Simulation summary

C3 Cr1 Ta1 Ti1 in Imm2, orthorhombic, using the CrZrTaC<sub>3</sub> cell parameters | PBEsol+DMFT | maximum long-time d-shell magnetic moment in the paramagnetic phase: 2.154 Bohr magnetons | max. instantaneous d moment: 2.698 Bohr magnetons
Al1 Ga2 P1 Se3 in Cm, monoclinic, using the Ga<sub>2</sub>AlAsSe<sub>3</sub> cell parameters | GGA-PBEsol | m<sub>h</sub>* (harmonic average over directions): 0.825 m₀
As1 Bi1 O5 Pb1 in P-1, triclinic | GGA-PBEsol | mean atomic volume: 16 Å3/atom
Ga4SSeTe4 in No. 160, lattice fixed to that of Sb4SSeTe4 | r²SCAN+rVV10 | theoretical band-gap energy: 0.0 eV